Relaxed structures from a DFT study of atomic H adsorbed on Co/Si-terminated CoSi(100) precovered with 15.4 H per nm²

They can include metastable forms and reference structures, such as a clean host or a free molecule. Learned potentials proposed many of the starting structures, and made any amorphous part.

A slab (Co64H25Si64), relaxed in rev-vdW-DF2 with the first 64 atoms held:
153
Lattice="12.4992 0 0 0 12.4992 0 0 0 22.5" pbc="T T F"
Co 0 2.219 6
Co 6.25 2.219 6
Co 3.125 5.344 6
Co 9.374 5.344 6
Co 0 8.469 6
Co 6.25 8.469 6
Co 3.125 11.594 6
Co 9.374 11.594 6
Si 0.983 0 6.055
Si 7.232 0 6.055
Si 4.107 3.125 6.055
Si 10.357 3.125 6.055
Si 0.983 6.25 6.055
Si 7.232 6.25 6.055
Si 4.107 9.374 6.055
Si 10.357 9.374 6.055
Si 4.687 0.58 6.874
Si 10.937 0.58 6.874
Co 2.468 1.562 6.929
Co 8.718 1.562 6.929
Si 1.562 3.704 6.874
Si 7.812 3.704 6.874
Co 5.593 4.687 6.929
Co 11.842 4.687 6.929
Si 4.687 6.829 6.874
Si 10.937 6.829 6.874
Co 2.468 7.812 6.929
Co 8.718 7.812 6.929
Si 1.562 9.954 6.874
Si 7.812 9.954 6.874
Co 5.593 10.937 6.929
Co 11.842 10.937 6.929
Co 4.687 2.468 8.21
Co 10.937 2.468 8.21
Co 1.562 5.593 8.21
Co 7.812 5.593 8.21
Co 4.687 8.718 8.21
Co 10.937 8.718 8.21
Co 1.562 11.842 8.21
Co 7.812 11.842 8.21
Si 0.58 1.562 8.264
Si 6.829 1.562 8.264
Si 3.704 4.687 8.264
Si 9.954 4.687 8.264
Si 0.58 7.812 8.264
Si 6.829 7.812 8.264
Si 3.704 10.937 8.264
Si 9.954 10.937 8.264
Co 5.344 0 9.139
Co 11.594 0 9.139
Si 3.125 0.983 9.084
Si 9.374 0.983 9.084
Co 2.219 3.125 9.139
Co 8.469 3.125 9.139
Si 0 4.107 9.084
Si 6.25 4.107 9.084
Co 5.344 6.25 9.139
Co 11.594 6.25 9.139
Si 3.125 7.232 9.084
Si 9.374 7.232 9.084
Co 2.219 9.374 9.139
Co 8.469 9.374 9.139
Si 0 10.357 9.084
Si 6.25 10.357 9.084
Co 6.238 2.209 10.425
Co 12.49 2.206 10.423
Co 3.116 5.339 10.429
Co 9.379 5.334 10.414
Co 6.241 8.454 10.436
Co 12.488 8.456 10.428
Co 3.111 11.579 10.424
Co 9.364 11.584 10.428
Si 0.984 0.002 10.476
Si 7.236 0.011 10.482
Si 4.109 3.137 10.476
Si 10.366 3.13 10.478
Si 0.988 6.253 10.477
Si 7.242 6.256 10.482
Si 4.112 9.382 10.471
Si 10.358 9.378 10.481
Si 4.678 0.563 11.285
Si 10.928 0.56 11.291
Co 2.495 1.547 11.348
Si 1.56 3.684 11.29
Si 7.805 3.693 11.271
Si 4.686 6.815 11.296
Si 10.928 6.81 11.293
Si 1.551 9.937 11.29
Si 7.805 9.945 11.288
Co 5.624 10.929 11.347
Co 8.742 1.566 11.364
Co 5.61 4.696 11.367
Co 11.889 4.676 11.351
Co 2.497 7.799 11.357
Co 8.739 7.799 11.369
Co 11.871 10.925 11.356
Co 4.696 2.464 12.64
Co 10.976 2.462 12.648
Co 7.87 5.559 12.62
Co 4.676 8.714 12.63
Si 0.565 1.489 12.714
Si 6.805 1.506 12.736
Si 3.7 4.614 12.72
Si 9.959 4.611 12.71
Co 1.604 5.593 12.656
Si 0.558 7.739 12.713
Co 10.962 8.72 12.655
Si 3.68 10.869 12.706
Si 9.93 10.868 12.722
Co 1.58 11.842 12.651
Co 7.834 11.853 12.653
Si 6.808 7.741 12.754
Si 3.166 0.916 13.531
Si 9.417 0.939 13.526
Co 2.125 3.018 13.486
Co 8.406 3.061 13.487
Si 0.057 4.039 13.53
Si 6.318 4 13.507
Co 11.505 6.14 13.488
Si 3.148 7.176 13.54
Si 9.431 7.176 13.54
Co 2.115 9.273 13.492
Co 8.36 9.276 13.489
Si 0.041 10.298 13.538
Si 6.289 10.295 13.523
Co 5.239 12.397 13.481
Co 11.49 12.396 13.498
Co 5.304 6.173 13.574
H 5.037 2.916 14.105
H 11.36 2.925 14.124
H 1.966 6.047 14.135
H 8.296 6.071 14.105
H 5.104 9.209 14.108
H 11.354 9.183 14.132
H 1.972 12.303 14.129
H 8.229 12.33 14.127
H 6.248 7.115 14.366
H 8.65 2.005 14.649
H 4.45 0.395 14.702
H 10.655 0.385 14.704
H 2.514 1.968 14.668
H 1.336 3.518 14.705
H 5.658 5.029 14.668
H 11.892 5.09 14.668
H 4.319 6.535 14.707
H 10.704 6.627 14.706
H 2.493 8.226 14.677
H 8.755 8.235 14.67
H 1.31 9.767 14.707
H 7.607 9.799 14.714
H 5.622 11.346 14.657
H 11.875 11.344 14.676
H 8.388 3.8 14.773

A slab (Co64H25Si64), relaxed in rev-vdW-DF2 with the first 64 atoms held:
153
Lattice="12.4992 0 0 0 12.4992 0 0 0 22.5" pbc="T T F"
Co 0 2.219 6
Co 6.25 2.219 6
Co 3.125 5.344 6
Co 9.374 5.344 6
Co 0 8.469 6
Co 6.25 8.469 6
Co 3.125 11.594 6
Co 9.374 11.594 6
Si 0.983 0 6.055
Si 7.232 0 6.055
Si 4.107 3.125 6.055
Si 10.357 3.125 6.055
Si 0.983 6.25 6.055
Si 7.232 6.25 6.055
Si 4.107 9.374 6.055
Si 10.357 9.374 6.055
Si 4.687 0.58 6.874
Si 10.937 0.58 6.874
Co 2.468 1.562 6.929
Co 8.718 1.562 6.929
Si 1.562 3.704 6.874
Si 7.812 3.704 6.874
Co 5.593 4.687 6.929
Co 11.842 4.687 6.929
Si 4.687 6.829 6.874
Si 10.937 6.829 6.874
Co 2.468 7.812 6.929
Co 8.718 7.812 6.929
Si 1.562 9.954 6.874
Si 7.812 9.954 6.874
Co 5.593 10.937 6.929
Co 11.842 10.937 6.929
Co 4.687 2.468 8.21
Co 10.937 2.468 8.21
Co 1.562 5.593 8.21
Co 7.812 5.593 8.21
Co 4.687 8.718 8.21
Co 10.937 8.718 8.21
Co 1.562 11.842 8.21
Co 7.812 11.842 8.21
Si 0.58 1.562 8.264
Si 6.829 1.562 8.264
Si 3.704 4.687 8.264
Si 9.954 4.687 8.264
Si 0.58 7.812 8.264
Si 6.829 7.812 8.264
Si 3.704 10.937 8.264
Si 9.954 10.937 8.264
Co 5.344 0 9.139
Co 11.594 0 9.139
Si 3.125 0.983 9.084
Si 9.374 0.983 9.084
Co 2.219 3.125 9.139
Co 8.469 3.125 9.139
Si 0 4.107 9.084
Si 6.25 4.107 9.084
Co 5.344 6.25 9.139
Co 11.594 6.25 9.139
Si 3.125 7.232 9.084
Si 9.374 7.232 9.084
Co 2.219 9.374 9.139
Co 8.469 9.374 9.139
Si 0 10.357 9.084
Si 6.25 10.357 9.084
Co 6.24 2.206 10.427
Co 12.487 2.208 10.425
Co 3.118 5.332 10.423
Co 9.364 5.331 10.425
Co 6.251 8.456 10.416
Co 12.49 8.464 10.43
Co 3.116 11.579 10.435
Co 9.362 11.581 10.428
Si 0.988 0.01 10.47
Si 7.233 0.002 10.481
Si 4.113 3.13 10.476
Si 10.359 3.131 10.478
Si 0.987 6.262 10.481
Si 7.239 6.252 10.475
Si 4.117 9.378 10.482
Si 10.361 9.378 10.476
Si 4.681 0.567 11.289
Si 10.925 0.566 11.288
Co 2.5 1.558 11.35
Si 1.554 3.693 11.286
Si 7.804 3.687 11.291
Si 4.678 6.81 11.281
Si 10.931 6.811 11.29
Si 1.558 9.944 11.293
Si 7.802 9.934 11.293
Co 8.747 1.552 11.355
Co 5.625 4.677 11.354
Co 11.874 4.676 11.351
Co 2.485 7.825 11.368
Co 8.759 7.8 11.351
Co 5.613 10.922 11.368
Co 11.869 10.927 11.355
Co 4.749 8.688 12.629
Co 1.55 11.842 12.63
Si 0.554 1.497 12.704
Si 6.806 1.488 12.719
Co 4.709 2.473 12.654
Co 10.957 2.473 12.651
Si 3.685 4.613 12.711
Si 9.935 4.617 12.716
Co 1.593 5.597 12.652
Co 7.836 5.594 12.651
Si 0.566 7.745 12.72
Si 6.826 7.736 12.705
Co 10.97 8.723 12.654
Si 9.93 10.867 12.709
Co 7.834 11.843 12.656
Si 3.682 10.869 12.751
Si 3.163 0.918 13.526
Si 9.415 0.924 13.535
Co 2.115 3.024 13.486
Co 8.366 3.021 13.493
Si 6.295 4.044 13.533
Si 0.043 4.05 13.531
Co 5.245 6.147 13.492
Co 11.494 6.148 13.484
Si 3.181 7.16 13.515
Si 9.426 7.164 13.531
Co 8.379 9.267 13.49
Si 0.015 10.306 13.537
Si 6.3 10.295 13.54
Co 5.234 12.396 13.491
Co 11.487 12.402 13.491
Co 2.17 9.312 13.576
H 5.098 2.938 14.131
H 11.351 2.937 14.128
H 1.969 6.06 14.123
H 8.226 6.055 14.129
H 5.159 9.162 14.115
H 11.332 9.177 14.134
H 1.974 12.336 14.109
H 8.227 12.307 14.132
H 3.115 10.251 14.368
H 4.475 0.419 14.714
H 10.687 0.4 14.706
H 2.495 1.969 14.66
H 8.753 1.972 14.672
H 1.315 3.512 14.704
H 7.563 3.515 14.708
H 5.627 5.094 14.665
H 11.893 5.105 14.668
H 4.44 6.639 14.708
H 10.712 6.649 14.707
H 2.506 8.189 14.678
H 8.765 8.214 14.668
H 1.185 9.676 14.708
H 7.558 9.743 14.703
H 5.631 11.351 14.673
H 11.862 11.356 14.676

A slab (Co64H25Si64), relaxed in rev-vdW-DF2 with the first 64 atoms held:
153
Lattice="12.4992 0 0 0 12.4992 0 0 0 22.5" pbc="T T F"
Co 0 2.219 6
Co 6.25 2.219 6
Co 3.125 5.344 6
Co 9.374 5.344 6
Co 0 8.469 6
Co 6.25 8.469 6
Co 3.125 11.594 6
Co 9.374 11.594 6
Si 0.983 0 6.055
Si 7.232 0 6.055
Si 4.107 3.125 6.055
Si 10.357 3.125 6.055
Si 0.983 6.25 6.055
Si 7.232 6.25 6.055
Si 4.107 9.374 6.055
Si 10.357 9.374 6.055
Si 4.687 0.58 6.874
Si 10.937 0.58 6.874
Co 2.468 1.562 6.929
Co 8.718 1.562 6.929
Si 1.562 3.704 6.874
Si 7.812 3.704 6.874
Co 5.593 4.687 6.929
Co 11.842 4.687 6.929
Si 4.687 6.829 6.874
Si 10.937 6.829 6.874
Co 2.468 7.812 6.929
Co 8.718 7.812 6.929
Si 1.562 9.954 6.874
Si 7.812 9.954 6.874
Co 5.593 10.937 6.929
Co 11.842 10.937 6.929
Co 4.687 2.468 8.21
Co 10.937 2.468 8.21
Co 1.562 5.593 8.21
Co 7.812 5.593 8.21
Co 4.687 8.718 8.21
Co 10.937 8.718 8.21
Co 1.562 11.842 8.21
Co 7.812 11.842 8.21
Si 0.58 1.562 8.264
Si 6.829 1.562 8.264
Si 3.704 4.687 8.264
Si 9.954 4.687 8.264
Si 0.58 7.812 8.264
Si 6.829 7.812 8.264
Si 3.704 10.937 8.264
Si 9.954 10.937 8.264
Co 5.344 0 9.139
Co 11.594 0 9.139
Si 3.125 0.983 9.084
Si 9.374 0.983 9.084
Co 2.219 3.125 9.139
Co 8.469 3.125 9.139
Si 0 4.107 9.084
Si 6.25 4.107 9.084
Co 5.344 6.25 9.139
Co 11.594 6.25 9.139
Si 3.125 7.232 9.084
Si 9.374 7.232 9.084
Co 2.219 9.374 9.139
Co 8.469 9.374 9.139
Si 0 10.357 9.084
Si 6.25 10.357 9.084
Co 0.001 2.207 10.416
Co 6.24 2.214 10.43
Co 3.112 5.331 10.428
Co 9.366 5.33 10.435
Co 6.237 8.457 10.425
Co 12.489 8.456 10.427
Co 3.114 11.581 10.425
Co 9.367 11.581 10.423
Si 0.989 0.003 10.475
Si 7.236 0.012 10.481
Si 4.111 3.128 10.476
Si 10.366 3.128 10.481
Si 0.983 6.251 10.48
Si 7.237 6.259 10.47
Si 4.109 9.38 10.478
Si 10.362 9.38 10.476
Si 4.682 0.561 11.29
Si 10.927 0.56 11.281
Si 1.552 3.685 11.293
Si 7.807 3.694 11.293
Si 4.676 6.815 11.288
Si 10.93 6.817 11.289
Co 8.749 7.807 11.35
Si 1.555 9.936 11.291
Si 7.804 9.942 11.287
Co 2.509 1.55 11.351
Co 8.735 1.576 11.368
Co 5.619 4.677 11.355
Co 11.862 4.673 11.367
Co 2.498 7.801 11.354
Co 5.624 10.926 11.35
Co 11.874 10.927 11.354
Co 10.998 2.438 12.629
Co 7.798 5.591 12.629
Si 0.575 1.485 12.705
Si 6.815 1.494 12.721
Co 4.719 2.473 12.654
Si 3.68 4.616 12.71
Co 1.583 5.593 12.656
Si 0.556 7.737 12.719
Si 6.804 7.745 12.705
Co 4.706 8.722 12.652
Co 10.958 8.723 12.654
Si 3.685 10.866 12.716
Si 9.934 10.862 12.711
Co 1.585 11.843 12.652
Co 7.841 11.846 12.652
Si 9.931 4.619 12.753
Si 3.174 0.914 13.531
Si 9.43 0.909 13.514
Co 2.128 3.017 13.49
Si 0.049 4.046 13.539
Si 6.265 4.054 13.536
Co 11.482 6.146 13.491
Co 5.237 6.151 13.491
Si 3.164 7.172 13.534
Si 9.412 7.166 13.526
Co 2.115 9.27 13.493
Co 8.364 9.272 13.487
Si 0.044 10.293 13.532
Si 6.292 10.299 13.531
Co 5.243 12.396 13.484
Co 11.494 12.396 13.492
Co 8.421 3.062 13.575
H 5.082 2.925 14.134
H 11.408 2.912 14.115
H 1.976 6.055 14.133
H 8.221 6.084 14.109
H 5.099 9.185 14.129
H 11.346 9.185 14.131
H 1.973 12.304 14.13
H 8.217 12.308 14.123
H 9.369 3.999 14.368
H 4.459 0.397 14.706
H 10.69 0.391 14.707
H 8.757 1.939 14.677
H 2.514 1.963 14.668
H 7.438 3.427 14.708
H 1.308 3.496 14.703
H 5.614 5.104 14.675
H 11.877 5.099 14.672
H 4.436 6.647 14.705
H 10.724 6.67 14.715
H 2.503 8.219 14.672
H 8.745 8.217 14.661
H 1.311 9.763 14.708
H 7.565 9.763 14.704
H 11.877 11.342 14.666
H 5.643 11.353 14.668

A slab (Co64H25Si64), relaxed in rev-vdW-DF2 with the first 64 atoms held:
153
Lattice="12.4992 0 0 0 12.4992 0 0 0 22.5" pbc="T T F"
Co 0 2.219 6
Co 6.25 2.219 6
Co 3.125 5.344 6
Co 9.374 5.344 6
Co 0 8.469 6
Co 6.25 8.469 6
Co 3.125 11.594 6
Co 9.374 11.594 6
Si 0.983 0 6.055
Si 7.232 0 6.055
Si 4.107 3.125 6.055
Si 10.357 3.125 6.055
Si 0.983 6.25 6.055
Si 7.232 6.25 6.055
Si 4.107 9.374 6.055
Si 10.357 9.374 6.055
Si 4.687 0.58 6.874
Si 10.937 0.58 6.874
Co 2.468 1.562 6.929
Co 8.718 1.562 6.929
Si 1.562 3.704 6.874
Si 7.812 3.704 6.874
Co 5.593 4.687 6.929
Co 11.842 4.687 6.929
Si 4.687 6.829 6.874
Si 10.937 6.829 6.874
Co 2.468 7.812 6.929
Co 8.718 7.812 6.929
Si 1.562 9.954 6.874
Si 7.812 9.954 6.874
Co 5.593 10.937 6.929
Co 11.842 10.937 6.929
Co 4.687 2.468 8.21
Co 10.937 2.468 8.21
Co 1.562 5.593 8.21
Co 7.812 5.593 8.21
Co 4.687 8.718 8.21
Co 10.937 8.718 8.21
Co 1.562 11.842 8.21
Co 7.812 11.842 8.21
Si 0.58 1.562 8.264
Si 6.829 1.562 8.264
Si 3.704 4.687 8.264
Si 9.954 4.687 8.264
Si 0.58 7.812 8.264
Si 6.829 7.812 8.264
Si 3.704 10.937 8.264
Si 9.954 10.937 8.264
Co 5.344 0 9.139
Co 11.594 0 9.139
Si 3.125 0.983 9.084
Si 9.374 0.983 9.084
Co 2.219 3.125 9.139
Co 8.469 3.125 9.139
Si 0 4.107 9.084
Si 6.25 4.107 9.084
Co 5.344 6.25 9.139
Co 11.594 6.25 9.139
Si 3.125 7.232 9.084
Si 9.374 7.232 9.084
Co 2.219 9.374 9.139
Co 8.469 9.374 9.139
Si 0 10.357 9.084
Si 6.25 10.357 9.084
Co -0.001 2.215 10.413
Co 6.249 2.209 10.421
Co 3.124 5.34 10.427
Co 9.383 5.335 10.415
Co 6.253 8.453 10.425
Co 12.487 8.467 10.435
Co 3.111 11.586 10.437
Co 9.359 11.573 10.428
Si 0.984 0.025 10.479
Si 4.116 3.138 10.486
Si 10.363 3.132 10.46
Si 7.25 6.246 10.485
Si 0.989 6.268 10.478
Si 4.116 9.384 10.476
Si 10.357 9.374 10.483
Si 7.229 12.492 10.478
Si 4.676 0.574 11.284
Si 10.925 0.564 11.271
Co 8.726 1.545 11.335
Si 1.563 3.705 11.277
Si 7.814 3.682 11.281
Co 11.882 4.679 11.331
Si 4.685 6.816 11.282
Si 10.934 6.801 11.304
Si 7.805 9.932 11.295
Si 1.553 9.957 11.294
Co 2.481 1.58 11.368
Co 5.624 4.7 11.369
Co 2.48 7.83 11.371
Co 8.752 7.786 11.372
Co 5.609 10.926 11.367
Co 11.864 10.935 11.359
Co 4.751 2.468 12.647
Co 10.93 2.466 12.561
Co 7.911 5.542 12.637
Co 1.591 5.595 12.647
Co 4.714 8.68 12.607
Co 1.543 11.867 12.635
Si 6.824 1.485 12.723
Si 3.707 4.62 12.714
Si 0.563 7.752 12.714
Co 10.969 8.721 12.66
Si 3.672 10.887 12.746
Si 9.929 10.875 12.73
Co 7.827 11.839 12.661
Si 0.524 1.558 12.763
Si 9.992 4.575 12.751
Si 6.829 7.731 12.75
Si 9.427 0.914 13.502
Si 3.162 0.955 13.515
Co 8.401 3.004 13.503
Co 2.169 3.089 13.495
Si 0.051 4 13.488
Si 6.329 4.027 13.514
Co 11.531 6.122 13.506
Si 3.156 7.175 13.523
Si 9.45 7.155 13.546
Co 8.375 9.259 13.489
Si 0.009 10.331 13.539
Si 6.295 10.294 13.538
Co 5.229 12.403 13.487
Co 11.484 12.434 13.487
Co 5.3 6.181 13.577
Co 2.167 9.33 13.572
H 5.106 2.933 14.119
H 8.3 6.017 14.122
H 1.964 6.095 14.115
H 5.16 9.193 14.098
H 11.346 9.186 14.136
H 8.217 12.307 14.13
H 1.971 12.368 14.105
H 6.254 7.112 14.365
H 3.115 10.269 14.363
H 4.439 0.417 14.703
H 10.881 0.575 14.717
H 2.436 2.025 14.655
H 8.784 1.972 14.667
H 7.579 3.493 14.71
H 5.642 5.06 14.675
H 11.961 5.061 14.673
H 4.319 6.541 14.712
H 10.711 6.606 14.718
H 2.492 8.214 14.683
H 8.774 8.214 14.673
H 1.181 9.696 14.704
H 7.594 9.769 14.709
H 5.62 11.354 14.666
H 11.824 11.381 14.669
H 2.276 3.855 14.76
